single Pt atom adsorbed on a free-standing 1H-MoS₂ monolayer containing one substitutional Re at one Mo site by HSE06+rVV10 on r²SCAN+rVV10 geometries (remark: the same calculation in r2SCAN+rVV10 missed its lab check; a lower state that displaces an atom of the sheet isn't counted) -> ΔE at the most stable site, relative to an adatom on the defect-free sheet 0.02 eV
one F atom on free-standing single-layer 1H-MoS₂ bearing one top-face O-for-S substitution by HSE06-D3(BJ) on r²SCAN+rVV10 geometries (remark: r2SCAN+rVV10 missed the one such barrier measured; partly strain, at r2SCAN+rVV10's lattice constant) -> saddle-point energy for passage through the sheet, relative to the pristine-sheet adatom 3.28 eV